First-principles data

* hexagonal NNb (P6̄m2, #187), V_Nb–Cl complex, Cl next to 6 N and 8 Nb: r²SCAN+rVV10 on rescaled r²SCAN geometries (remark: not checked against measurements; the small cell strains the interstitial, raising its energy) vacancy trapping energy of interstitial chlorine neglecting zero-point energy (positive when trapping is favorable) 5.09 eV, Cl–vacancy binding energy (relative to interstitial Cl, positive for attraction, with r2SCAN ZPE correction) 5.12 eV